DFT results

1. fluorine substituting for oxygen in amorphous indium gallium zinc oxide (In:Ga:Zn = 5:1:6), Fermi level at the conduction band minimum, against ½F2 and ½O2: DD-PBE0 (remark: a learned potential made the glass; not checked against measurements; some sites trap no further electrons) site-to-site standard deviation of the formation energy in charge state +1 0.28 eV
2. V_O filled by one H in low-density amorphous InGaZnO4 (mass density 5.24 g/cm³), Fermi level at the conduction band minimum, against ½O2 and ½H2: HISS (remark: a learned potential made the glass; not checked against measurements; some of its traps are shallow in r2SCAN, and may ionise in a larger cell) site-to-site standard deviation of the formation energy in charge state -1 0.54 eV